* Tl4OF2 [C2/m]: r²SCAN+rVV10 lowest optical phonon frequency at Γ 29 1/cm, ω_max(Γ) with LO–TO splitting 389 1/cm, mean infrared-active phonon frequency 44 1/cm
* CsRbO₂ [Pmmn]: r2SCAN V/N 24 Å3/atom
* Li₄SrN₂ [I4₁/amd]: r²SCAN+rVV10 average electron effective mass 0.31 m₀
* Ni₃Pd₃SnTe₂ [I4mm]: r2SCAN V/N 17 Å3/atom
* Na4BaSb2 [R-3m]: HSE06 calculated minimum direct energy gap 1.44 eV
* LiNbIrIn [F-43m]: r2SCAN electronic contribution to the dielectric constant 22.50, lowest optical phonon frequency at Γ 166 1/cm, ω_max(Γ) with LO–TO splitting 405 1/cm
* KI₃Cl₂ [P2₁/m]: HSE06 calculated band gap 2.8 eV
* Mg3Nb6O11 [P-3m1]: Boltzmann equation in r²SCAN mean κ_lat at room temperature obtained by solving the phonon Boltzmann equation with r2SCAN force constants 18.18 W/m·K
* CoNiSiP [Pmc2₁]: phonons alone in r²SCAN, at 300 K r2SCAN electron mean free path at room temperature 8.5 nm
* SrUON₂ [P4/mmm]: r2SCAN low-frequency dielectric constant 117
* wurtzite AlSb [P63mc]: r²SCAN+rVV10 calculated density 4.23 g/cm³, E_compound − E_competing phases 8 meV atom⁻¹, cohesive energy 3.50 eV atom⁻¹; vs experiment: AlSb (F-43m): density = 4.26 g/cm³ (300 K), cohesive energy = 160 kcal/mol
* Ti₂WAl [Fm-3m]: PBEsol, at 300 K with vibrations vibrationally corrected PBEsol equilibrium volume at room temperature 15.70 Å3/atom
* MgBeS₂ [I-42d]: HSE06 calculated band gap 4.2 eV
* tellurite (TeO₂): an independent-particle absorption spectrum (r²SCAN, shifted to HSE06's gap) refractive-index anisotropy at 589 nm 0.245, RI at 589 nm 2.23, calculated absorption onset relative to the band gap 0.28 eV; vs experiment: size of the birefringence = 0.35 (tellurite, single crystal, at 671 nm), refractive index = 2.18 (tellurite, orthorhombic, at 671 nm)
* In3AsSe3 [Amm2]: HSE06 calculated band gap 0.9 eV
* PaIrGa₂ [Cmcm]: r2SCAN V/N 18 Å3/atom
* Ni₄P₅S₃ [R3]: r2SCAN net magnetization 0.1 μB per atom
* AgSbI4 [Cmcm]: HSE06 calculated minimum direct energy gap 1.81 eV
* BiAlTeO6 [P-31c]: DD-RSH-CAM with spin-orbit coupling calculated E_g^dir − E_g (DD-RSH-CAM) 0.21 eV
* BaSrZnN₂ [P4/mmm]: r²SCAN+rVV10 calculated density 5.14 g/cm³, E_compound − E_competing phases 33 meV atom⁻¹, cohesive energy 3.77 eV atom⁻¹
* Zn₁₀As₂S₁₃ [Cm]: r²SCAN+rVV10 net magnetization 0.0 μB per atom
* SrTe₂I [Cmcm]: r²SCAN+rVV10 heat of formation -1.2 eV atom⁻¹
* MgGa2Ge2O8 [P-3]: r2SCAN r2SCAN-calculated ε_inf 3.04
* Cs3SrCl5 [Cm]: PBEsol calculated density 3.45 g/cm³